Calculations on trigonal SnGe (P3m1) (biaxial ε_∥ = +1.5%, (11-20) plane) with revTPSS yield an energy difference ΔE with respect to the unstrained lattice of 4.326 meV per atom and an average of the two in-plane principal stresses (tension taken as positive) of 1.607 GPa.